Computed values

At the r²SCAN+rVV10 level, La2GeI2 (space group P-4m2) shows a mass density of 5.76 g cm⁻³, an E_hull (compound itself excluded from the hull) of 348 meV atom⁻¹, an energy of cohesion of 4.23 eV per atom and a density of states at the Fermi level of 0.44 per eV per atom.

At the r²SCAN+U level, Cl3 Cr1 Li1 (space group No. 9) shows a ΔHf of -1.6 eV per atom.

According to r²SCAN+rVV10, Cl1 Fe2 H3 O3 (space group No. 6) has a ΔHf of -1.2 eV per atom.

At the r2SCAN level, LuReB4 (space group Cmmm) shows a net spin moment of 0.0 μB per atom.

According to HSE06, CuBeP (space group F-43m) has a calculated band gap of 1.4 eV.

At the r2SCAN level, Be3 H8 Na2 (space group No. 5) shows a net spin moment of 0.0 μB per atom.

According to r2SCAN, Na3 O3 Sc1 (space group No. 193) has a mass density of 2.65 g cm⁻³, an E_hull (compound itself excluded from the hull) of 122 meV atom⁻¹ and an energy of cohesion of 4.49 eV per atom.

At the HSE06+D3 level, Br2 Pt6 S5 (space group No. 119) shows a calculated minimum direct band gap of 2.00 eV, a mass density of 9.75 g cm⁻³ and an E_hull (compound itself excluded from the hull) of 3 meV atom⁻¹.